Calculated properties

| crystal | symmetry | system | theory | result |
|---|---|---|---|---|
| CsTlO2 | R-3m | neutral thallium on the cesium site (Tl_Cs), 28-atom supercell | r2SCAN meta-GGA | mean outward shift of the defect site's first shell of neighbours -0.029 Å; largest shift of a host atom 0.138 Å |
| Sr3HfFe2O9 | P-3m1 | - | r2SCAN+rVV10 | largest spin moment on one atom 3.353 μB |